First-principles data

At the DFT-PBEsol level, the (10-11) surface of Pt2Sn3 (space group R-3c) (11.1 Å film) shows a work function φ of 4.44 eV.
According to DFT-r2SCAN, a Sc(Zr) center (site 1 of 2) in a sheet of Zr4SnSe10 (12.5% Sc substitution) has a work function φ of 6.27 eV.
According to r2SCAN+rVV10, RhCu4Al5 (101) (space group P4/m, tetragonal) (10.9-Å-thick slab) has a work function φ of 4.48 eV.
At the HISS level, a (100)-cut slab of PtZn3 (thickness ≈ 8 Å, Ni substituted for the outermost Pt) (remark: doubtful) shows a work function φ of 4.39 eV.
At the rev-vdW-DF2 level, an atomically thin sheet of Hf2NbSnS8 (space group P2/m, monoclinic) (2-layer) shows a work function φ of 5.84 eV.
At the DFT (LDA) level, the (110) surface of AuAgIn (space group I4mm) (10.1 Å film) shows a work function φ of 4.80 eV.
According to DFT-PBEsol, FePdNi4 (100) (space group C2/m, monoclinic) (3.8-Å-thick slab) has a work function φ of 4.56 eV.
At the DFT-r2SCAN level, the (10-10) surface of Ti2PtAl3 (space group P63/mmc) (8.9 Å film) (remark: doubtful) shows a work function φ of 3.97 eV.
According to DFT-HSE06, Sc4TiSb5 (001) (space group I4/mmm, tetragonal) (14.4-Å-thick slab) has a work function φ of 4.12 eV.
At the DFT-PBEsol level, Ta4Mo (0001) (space group R-3m, rhombohedral) (4.7-Å-thick slab) shows a work function φ of 3.76 eV.
At the MS0 level, CaIr2In7 (100) (space group I4/mmm, tetragonal) (9.1-Å-thick slab) shows a work function φ of 4.07 eV.
According to HISS, the (100) surface of WRhNi6 (space group I4/mmm) (7.3 Å film) (remark: doubtful) has a work function φ of 4.50 eV.
At the vdW-DF2 level, an atomically thin sheet of TaMoSe4 (space group Pmma, orthorhombic) (2-layer) shows a work function φ of 5.89 eV.
At the TASK level, AuSn (001) (space group Pnma, orthorhombic) (11.1-Å-thick slab) shows a work function φ of 3.92 eV.
According to DFT-r2SCAN, the (0001) surface of Pd2SnSe3 (space group P-3m1) (5.0 Å film) has a work function φ of 4.28 eV.
According to TM, IrPTe (100) (space group Pmn21, orthorhombic) (9.6-Å-thick slab) has a work function φ of 4.83 eV.